Simulation summary

SevenNet-l3i5 (machine-learned potential) gives anatase HfO2 (I41/amd) an energy difference ΔE with respect to the fluorite structure of -87.06 meV atom⁻¹.
r²SCAN predicts that anatase-type zirconium(IV) oxide (I4_1/amd) has an energy difference ΔE with respect to the fluorite structure of -7.46 meV atom⁻¹.